Computed values

DFT-PBEsol predicts that SnHfGe₂O₈ (Cmm2) (+1.2% biaxial strain in the (010) plane) has a distance from O to its farthest first-shell neighbor of 2.095 Å and an out-of-plane strain ε⊥ for the (010) orientation of -0.359 %.